First-principles data

the aqueous cleavage of the Si-O bond of Si(OH)3-OH by OH⁻, 1 further explicit water, etchant at 1 mol/L, associative path by r2SCAN-D4/SMD//B3LYP-D4 (remark: this method missed its lab check; with so few waters the separated reactants lie too high, so the etchant seems too reactive) → Gibbs free energy of association of the separated reactants into the reactant complex at 25 °C -31.7 kJ/mol, Gibbs free energy of the first transition state (Si-O bond formation and H transfer) relative to the separated reactants at 25 °C 17.4 kJ/mol, ΔG(INT) vs. separated reactants (adduct, 25 °C) -12.8 kJ/mol, free-energy change from the separated reactants to the second transition state (Si–O bond scission accompanied by hydrogen transfer) at 25 °C 17.1 kJ/mol, free energy of the product complex with respect to the isolated reactants at 25 °C -30.6 kJ/mol
gas-phase ligand exchange Co(EtCp)2 + AlH3 → CoH(EtCp) + AlH2(EtCp) by PBE0-D3(BJ)//ωB97X-D3(BJ) (remark: not checked against measurements) → ΔH≠ at T = 298 K, doublet spin surface, step 1 of 2, relative to separated reactants 15.2 kJ/mol
m-HfO2(-111) + 0.8 HBr nm⁻² (added to the bare surface), recoil ejection of HfBr from the surface, kick along the outward normal to the group HfBr as a whole with ligands that it shared with its neighbours, which has 6 Hf-O and 2 Br-Hf bonds to the surface and whose Hf lies 2.03 Å below the highest atom, 1.31 nm² cell at 0 K by r2SCAN → average Bader charge on the bonded O neighbours prior to recoil -1.29 e
O vacancy near the o-HfO2(100)/a-SiO2 interface, 4.4 Å into the amorphous SiO2 from interface 1, at a site bonded to 2 Si by TASK (remark: one site in one model; a metastable level in HSE06; the same calculation in HSE06 missed its lab check) → Fermi energy, from the orthorhombic HfO2 VBM, at which charge states +1 and 0 are equally stable 3.79 eV
a Si dangling bond (backed by two Si and one O) with Al in place of the Si near the interface of HfO2/SiO2 on Si(001), 0.5 Å into the Si from interface 4, the lower (001) face of Si against SiO2 by HSE06 (remark: one site in one model) → total spin moment in charge state 0 0.00 Bohr magnetons, shortest interatomic distance from the Al atom to a bonded neighbour, O, charge state 0 1.689 Å, Q(Al) from IAO analysis, charge state 0 0.74 e
wurtzite AlN in P63mc, W on Al's site, charge +2, 1 unpaired electron, no free-carrier scattering, 1e20 defects/cm³, averaged over directions by HSE06 (partly with r2SCAN force constants) + T-matrix and Boltzmann transport (remark: the same calculation in r2SCAN missed its lab check on dopants that give free carriers; the defect's scattering is probably a little low; leaves out scattering by the defect's spin or reorientation; from a small supercell, whose images affect the defect strongly; the force constants are rough) → lattice thermal conductivity (T = 300 K, boundary mean free path Λb = 20 nm) 26.1 W m⁻¹ K⁻¹, lattice thermal conductivity (T = 300 K, boundary mean free path Λb = 100 nm) 48.0 W m⁻¹ K⁻¹, lattice thermal conductivity (T = 300 K, boundary mean free path Λb = 1000 nm) 65.1 W m⁻¹ K⁻¹
MgO in Fm-3m, B on Mg's site next to Na on Mg's site, charge -1, Cs symmetry by r2SCAN → mean B–O distance (defect B to 2 O neighbours) 1.527 Å, mean Na–O distance (defect Na to 5 O neighbours) 2.180 Å, net μ_spin 1 Bohr magnetons
*N2O → *N2 + *O on CH2CHCH2*-precovered Ir(111), 2.9 CH2CHCH2* nm⁻², 1.03 nm² cell by rev-vdW-DF2 (remark: this method missed its lab check on clean surfaces' barriers) → reaction barrier measured from the adsorbed reactant 0.02 eV, activation barrier for the back reaction starting from separately adsorbed products 1.93 eV, TS energy vs. gas-phase reactant -0.95 eV, TS energy shift, covered minus clean surface, gas-referenced -0.43 eV
CaF2(111), reaction Ca(NMe2)* + F* + Ga(NMe2)3(g) → Ca(NMe2)2* + GaF(NMe2)2(g) at a top Ca atom (originally bonded to 7 F), 1.52 nm² cell by ωB97M-V//r2SCAN+rVV10 (remark: not checked against measurements; a state may be metastable) → ligand-uptake reaction energy 1.48 eV
amorphous ternary oxide containing gallium and zinc in a mole ratio of 1 to 1, O atom (bonded to 3 Ga and 1 Zn; 3.14 Å from the defect) at an O vacancy holding one H (charge -1; as H on metal; the missing O was bonded to 2 Ga and 1 Zn; nearest metals Ga at 1.2 Å, Ga at 1.7 Å, Zn at 2.7 Å, Ga at 3.5 Å and Zn at 3.6 Å) by r2SCAN (remark: not checked against measurements; a learned potential made the glass; metals trap two of the electrons; without the cell's charged background, about 0.2 eV higher per unit of positive charge; with the core hole its sign may differ) → O 1s binding energy shift in the initial-state approximation, relative to the O mean in the pristine film 1.09 eV, initial-state contribution to the O 1s binding energy shift, referenced to the same atom with no defect present -0.16 eV
amorphous In-Zn oxide (In:Zn = 1:5), Zn atom (bonded to 4 O; 3.59 Å from the defect) (the higher in coupling of 2 such) at an O vacancy holding one H (charge +1; as H on metal; the missing O was bonded to 2 In and 2 Zn; nearest metals Zn at 2.0 Å, Zn at 2.0 Å, In at 2.2 Å, In at 2.9 Å and Zn at 3.2 Å) by r2SCAN (remark: such values missed their lab check; a learned potential made the glass) → ⁶⁷Zn quadrupolar coupling constant C_Q 8.8 MHz, quadrupolar asymmetry parameter ηQ 0.82
isolated Rh atom adsorbed at the B-type ledge of Pd(111) (triangular microfacet geometry) by transition-state theory on r2SCAN+rVV10 with PBEsol's prefactor (remark: this method missed its lab check on barriers; the adatom is metastable, as it's lower once it enters or rearranges the surface; the slab's magnetism may be an artefact) → rate constant k(25 °C) per path for hops along the step's lower edge 86000 s⁻¹, rate constant k(100 °C) per path for hops along the step's lower edge 2.6e+06 s⁻¹, rate constant k(250 °C) per path for hops along the step's lower edge 1.3e+08 s⁻¹, rate constant k(400 °C) per path for hops along the step's lower edge 1.1e+09 s⁻¹
RhAl in Pm-3m, Si on Rh's site, rich limits set by the pure elements or spontaneous vacancies, ignoring other compounds by RPBE on r2SCAN geometries (remark: not checked against measurements) → dissolution energy of Si from bulk Si (Rh-rich) 3.15 eV, dissolution energy of Si from bulk Si (Al-rich) 1.57 eV
cubic zirconium carbide (ZrC) in Fm-3m, dissolved Cr, rich limits set by the pure elements or spontaneous vacancies, ignoring other compounds by PBEsol on r2SCAN geometries (remark: not checked against measurements) → activation energy for interstitial diffusion at equilibrium under Zr-rich conditions, referenced to the most stable site 4.63 eV, activation energy for interstitial diffusion at equilibrium under C-rich conditions, referenced to the most stable site 5.60 eV
trigonal Al3Ni2 in P-3m1, free-standing 0.74 nm diameter [10-10] nanowire, 22 atoms per repeat, as Al14Ni8 by PBEsol on rescaled r2SCAN geometries (remark: not checked against measurements; partly reconstructed from the ideal cut; a lower structure may have been missed) → per-atom excess energy E_exc vs. bulk (0 K, extra atoms vs. Al metal) 0.881 eV/atom, excess energy normalised by nominal surface area (T = 0 K, extra atoms referred to aluminum metal) 1.93 J/m^2
the reaction MoHCp2* → MoCp2* + H* on Si-terminated hexagonal MoSi2(10-11) by RPBE//rev-vdW-DF2 (remark: this method puts whole depositions too far uphill; the surface itself rearranges) → energy of reaction with all species adsorbed separately -0.72 eV